{"compound": "gaseous ZnMe(CF3)", "system": "name: methyl(trifluoromethyl)zinc", "method": "ωB97X-D3(BJ)", "minimum center–ligand bond length r(Zn–C) [Å]": 1.930, "maximum centre-to-ligand Zn–C distance [Å]": 1.996, "θ_C-Zn-C [degrees]": 180}